Compound  Space group  System  Functional  Remark  Result
reaction AlH3(N(CH3)3)* → AlH3* + N(CH3)3* on Ru(0001) precovered with 3.1 Me-amd per nm²  -  1.59 nm² cell, Me-amd: N,N'-dimethylacetamidinate  optB88-vdW//rev-vdW-DF2  the same calculation in rev-vdW-DF2 missed its lab check on clean surfaces' barriers; the barrier may be too high, as the path starts above the reactants' lowest state; the clean surface's cell may differ in width  transition-state destabilisation relative to the clean surface, both energies referenced to the gas (positive = less stable) 1.23 eV
amorphous InZnO_x (In/Zn = 1/3)  -  O atom (neighbours Zn at 1.95 Å (which has 4 O), Zn at 1.97 Å (4 O), Zn at 2.01 Å (4 O), In at 2.28 Å (5 O)), quenched, defect-free, sample ID 5, 1 eV broadening applied, energy calibrant: measured ZnO peak  LAK with a full core hole on r2SCAN geometries  such values missed their lab check; a learned potential made the glass  oxygen K-edge XAS onset (0.25 Mb cross-section threshold) 531.78 eV; O K-edge XAS centroid (528–548 eV) 538.31 eV; location of the 1st of 3 maxima in the O K-edge absorption cross-section 533.9 eV; O K-edge XAS peak position (peak 2 of 3) 536.4 eV; hν at O K-edge XAS peak 3 of 3 540.0 eV
zinc blende SiGe  -  P–O defect pair (P_Ge–O_i), an ordered alloy, charge 0, spin 1/2, about Cs symmetry, nucleus: Si with 1 P at 2.32 Å and 3 Ge at 2.37 to 2.41 Å, 2.32 Å from the atom with the most spin, mean of 2 alike  HSE06  this charge is never the stable one; probably depends on the cell's size; sensitive to the k-mesh; the isotropic part lacks core polarization  ²⁹Si Fermi contact term -66.6 MHz; anisotropic part b of the silicon-29 hyperfine interaction (where A∥ = a + 2b) -5.67 MHz
amorphous InGaZnO_x (In/Ga/Zn molar ratio 2/1/1)  -  O atom (bonded to 4 In; 3.37 Å from the defect) at an O vacancy (charge +2; the missing O was bonded to 1 In, 2 Ga and 1 Zn; nearest metals In at 1.9 Å, Ga at 2.2 Å, Zn at 2.2 Å, Ga at 2.3 Å and Zn at 2.9 Å)  r2SCAN  such values missed their lab check; a learned potential made the glass; the sign means little, as η is near 1  NQCC C_Q for ¹⁷O -1.73 MHz; ηQ 0.94
hexagonal rhenium (Re)  P63/mmc  Ga diffusion via vacancies, Re-site substitutional–vacancy pair, vacancy also on the Re site  PBEsol on r2SCAN geometries  not checked against measurements  migration barrier in all three dimensions 1.84 eV; energy of the highest solute–vacancy exchange transition state above the lowest-energy solute–vacancy pair 1.05 eV; vacancy–solute binding energy, positive for attraction 0.31 eV
cubic aluminum (Al)  Fm-3m  cobalt atoms randomly occupying aluminum lattice sites, concentration of 12.0 per 100 lattice sites, magnetic moments initialized parallel, no lattice vibrations, isotropic average  r2SCAN + Kubo-Greenwood on PBEsol geometries  this functional tends to overestimate metals' moments  spin-up residual resistivity (spin parallel to the initial moments) 77 uOhm cm; residual resistivity ρ_↓ of the spin channel antiparallel to the initial magnetic moments 110 uOhm cm
cubic ruthenium aluminide (RuAl)  Pm-3m  Ir diffusion via vacancies, Al-site substitutional–vacancy pair, vacancy also on the Al site  PBEsol on r2SCAN geometries  the same calculation in r2SCAN missed its lab check; an upper bound; the vacancy wasn't relaxed in its final electronic state  diffusion activation energy at constant vacancy concentration 3.04 eV
abstraction reaction OH + Co(acac)2 → H2O + Co(CH3C(O)CHC(CH2)O)(acac) (gas phase)  -  acac: acetylacetonate  transition-state theory with Eckart tunneling on PW6B95-D3(BJ)//ωB97X-D3(BJ)  not checked against measurements  decadic logarithm of the reaction rate constant in cm³ per molecule per second at 100 °C in the high-pressure limit -11.4; decadic logarithm of the reaction rate constant in cm³ per molecule per second at 200 °C in the high-pressure limit -11.7; decadic logarithm of the reaction rate constant in cm³ per molecule per second at 300 °C in the high-pressure limit -11.8; decadic logarithm of the reaction rate constant in cm³ per molecule per second at 400 °C in the high-pressure limit -11.9
amorphous In-Ga oxide (In:Ga = 1:5)  -  O atom (bonded to 3 Ga; 3.28 Å from the defect) at interstitial H (charge +1; as a hydroxyl; nearest metals Ga at 2.5 Å, Ga at 2.6 Å, In at 2.7 Å, Ga at 3.2 Å and Ga at 3.4 Å)  LAK on r2SCAN geometries  such values missed their lab check; a learned potential made the glass; includes a lasting rearrangement of the glass  NQCC C_Q for ¹⁷O 5.78 MHz
W(001)/o-Hf0.5Zr0.5O2/W(001) capacitor  -  Hf atom (bonded to 5 O at 2.10 to 2.23 Å, 1 F at 2.17 Å and 1 W at 3.74 Å; bonded to the added F; 2.6 Å into the orthorhombic Hf0.5Zr0.5O2 from the electrode's outer plane that the polarization points towards) at F on O's site (2.1 Å into the orthorhombic Hf0.5Zr0.5O2 from the electrode's outer plane that the polarization points towards) in a stack  PBEsol ΔSCF on r2SCAN geometries  atoms' shifts narrowly missed their lab check; one small model of the interface; a final state screened by an electron from the metal, up to 1 eV under the poorly screened one; the oxide's binding energies are probably too high  Hf 4f binding-energy shift from gaseous HfF4 (Fermi-level reference for the solid, vacuum-level reference for the gas) -8.68 eV
first transition state for Ge–O bond cleavage in Ge(OH)3-OGe(OH)3 (GeO2 cluster model) by H3PO4 in water  -  no further explicit waters, etchant at 1 mol/L, associative path; at this point: Ge-O forms and H transfer  ωB97M-V/SMD//B3LYP-D4  -  Wiberg index of the scissile Ge–O bond to the leaving group 0.55; partial charge on the central Ge from IAO population analysis 1.75 e; partial charge on the leaving oxygen from intrinsic atomic orbital analysis -0.82 e; forming-bond Ge–O Wiberg index 0.41
cubic Al4Sb3As  P-43m  Li interstitial, ordered alloy, under the most favorable growth conditions for the defect, Δμ_Li = -0.85 eV relative to the elemental phase  r2SCAN+rVV10 with HSE06 band edges  a lower state may be missing; not checked against measurements  defect formation energy of the +1 charge state for EF at the valence band edge -0.55 eV; formation energy for EF in the middle of the band gap 0.16 eV